- SrPd<sub>2</sub>PtAs (space group #129): DFT (r2SCAN) cell volume per atom 19.6 Å³ per atom
- Ca<sub>2</sub>Au<sub>7</sub>Zn<sub>12</sub> (space group #174): DFT (r2SCAN) cell volume per atom 17.5 Å³ per atom
- K<sub>3</sub>NiPd<sub>2</sub>O<sub>6</sub> (space group #12): r²SCAN+U cell volume per atom 12.8 Å³ per atom
- K5AmMo4O16 (space group P2/m): DFT (r2SCAN) cell volume per atom 16.8 Å³ per atom
- Sr<sub>2</sub>ScCrO<sub>6</sub> (space group #12): r²SCAN+U cell volume per atom 12.1 Å³ per atom
- Zr(SO4)2·4H2O (space group Fddd): r²SCAN+rVV10 cell volume per atom 8.9 Å³ per atom
- TlSrFe<sub>2</sub>Cl<sub>8</sub> (space group #12): r²SCAN+U+rVV10 cell volume per atom 29.4 Å³ per atom
- Ag<sub>2</sub>Cr<sub>3</sub>NbS<sub>8</sub> (space group #10): DFT (r2SCAN) cell volume per atom 19.4 Å³ per atom